| crystal | space group | system | functional | remark | result |
|---|---|---|---|---|---|
| AlN | P63mc | ordered alloy formed by replacing 1 out of every 8 Al atoms with Sn, wurtzite-type, uncharged Al7SnN8 cell in space group P3m1, [0001] tensile loading with all other stresses relaxed to zero | r2SCAN meta-GGA | run without spin, though a magnetic state lies lower at the highest stress; on a coarse k-mesh that may miss the band edges | HOMO–LUMO gap at the maximum r2SCAN stress (zero if the dopant introduces carriers) 0.00 eV |
| cubic GaAs | F-43m | pure shear stress on the (110) plane in the [001] direction | r2SCAN meta-GGA | on a coarse k-mesh that may miss the band edges | Eg at σ_max(r2SCAN) 0.00 eV |